Calculated properties

1. gaseous MoCl5(OMe2)⁻, triplet, anion of: pentachloro(dimethyl ether)molybdenum: PBE0-D3(BJ)//ωB97X-D3(BJ) (remark: the singlet is spin-contaminated, so the true gap is probably about twice this) triplet-to-singlet electronic energy change 0.36 eV
2. gaseous Se(SH)⁺, triplet, cation of: (sulfanyl)selenium: PBE0-D3(BJ)//ωB97X-D3(BJ) (remark: the singlet is spin-contaminated, so the true gap may differ much; a ground state's spin is unsure) triplet-to-singlet electronic energy change 0.03 eV
3. gaseous IrBr4⁻, triplet, anion of: iridium tetrabromide: ωB97M-V//ωB97X-D3(BJ) (remark: the singlet is spin-contaminated, so the true gap is probably about twice this) triplet-to-singlet electronic energy change 0.28 eV
4. gaseous Ti(NH3), name: amminetitanium: ωB97M-V//ωB97X-D3(BJ) (remark: the singlet is spin-contaminated, so the true gap is probably about twice this) triplet-to-singlet electronic energy change 0.45 eV
5. gaseous RhCp(NMe3), name: (cyclopentadienyl)(trimethylamine)rhodium: r2SCAN-D4//ωB97X-D3(BJ) triplet-to-singlet electronic energy change 0.28 eV
6. gaseous TaCl(OMe)⁻, triplet, anion of: chloro(methoxo)tantalum: ωB97M-V//ωB97X-D3(BJ) (remark: the singlet is spin-contaminated, so the true gap is probably about twice this; a ground state's spin is unsure) triplet-to-singlet electronic energy change 0.32 eV
7. gaseous MoMeCl3, name: trichloro(methyl)molybdenum: PBE0-D3(BJ)//ωB97X-D3(BJ) (remark: the singlet is spin-contaminated, so the true gap is probably about twice this) triplet-to-singlet electronic energy change 0.38 eV
8. gaseous PtCl2, name: platinum dichloride: B2GP-PLYP-D3(BJ)//ωB97X-D3(BJ) (remark: the singlet is spin-contaminated, so the true gap is probably about twice this) triplet-to-singlet electronic energy change 0.27 eV
9. gaseous Nb(OH)2⁺, triplet, cation of: dihydroxoniobium: r2SCAN-D4//ωB97X-D3(BJ) (remark: the singlet is spin-contaminated, so the true gap is probably about twice this) triplet-to-singlet electronic energy change 0.07 eV
10. gaseous PtBr4, name: platinum tetrabromide: PBE0-D3(BJ)//ωB97X-D3(BJ) (remark: the singlet is spin-contaminated, so the true gap is probably about twice this; a ground state's spin is unsure) triplet-to-singlet electronic energy change 0.12 eV
11. gaseous WF(NH2), name: amidofluorotungsten: ωB97M-V//ωB97X-D3(BJ) (remark: the singlet is spin-contaminated, so the true gap is probably about twice this; a ground state's spin is unsure) triplet-to-singlet electronic energy change 0.35 eV
12. gaseous Mo(MeCp)(NO), name: (methylcyclopentadienyl)(nitrosyl)molybdenum: B2GP-PLYP-D3(BJ)//ωB97X-D3(BJ) (remark: a ground state's spin is unsure; spin-contaminated) triplet-to-singlet electronic energy change -0.90 eV, relative electronic energy of the quintet state (triplet = 0) 0.25 eV
13. gaseous PdOBr⁻, triplet, anion of: bromooxopalladium: r2SCAN-D4//ωB97X-D3(BJ) (remark: the singlet is spin-contaminated, so the true gap is probably about twice this) triplet-to-singlet electronic energy change 0.61 eV
14. gaseous MoBr4, name: molybdenum tetrabromide: PBE0-D3(BJ)//ωB97X-D3(BJ) (remark: the singlet is spin-contaminated, so the true gap is probably about twice this) triplet-to-singlet electronic energy change 0.35 eV
15. gaseous WCl(OH), name: chloro(hydroxo)tungsten: B2GP-PLYP-D3(BJ)//ωB97X-D3(BJ) (remark: the singlet is spin-contaminated, so the true gap is probably about twice this; a ground state's spin is unsure) triplet-to-singlet electronic energy change 0.28 eV
16. gaseous Ru(Me-amd)(CO)⁺, triplet, cation of: carbonyl(N,N'-dimethylacetamidinato)ruthenium: B2GP-PLYP-D3(BJ)//ωB97X-D3(BJ) triplet-to-singlet electronic energy change 0.06 eV